- Co4Ni3Pt (P2/m): SCAN+rVV10 DOS within ~0.2 eV of E$_F$ 0.805 states/eV per atom, spin polarization near E$_F$ -62.70 %, largest single-site spin moment (m$_{max}$) 1.981 μ_B
- MgCd$_2$SnO$_4$ (Imm2): rev-vdW-DF2 DOS within ~0.2 eV of E$_F$ 0.018 states/eV per atom